Computed values

- CuHg2GaSe4 (No. 121), Sb atom occupying a Hg lattice site (Sb_Hg), sublattice concentration 1/8: r2SCAN+SOC (remark: doubtful: it includes the strain energy of another functional's geometry) energy of substitution 1.85 eV
- Sc2Fe3Ir (R-3m), neutral Fe vacancy, 24-atom cell, from the pure elements: r²SCAN defect formation energy 2.55 eV
- Sn2Ge2S3Se5, Ga atom occupying a Ge lattice site (Ga_Ge) (next to 2 S and 4 Se) in a sheet, sublattice concentration 1/4: r²SCAN calculated widest gap in the density of states around E_F 0.668 eV, calculated HOMO-LUMO energy gap ΔE_HL 0.000 eV
- GaAlTe3 (Cc), (010) surface, 12.6 Å film: PBEsol CBM depth below vacuum 4.31 eV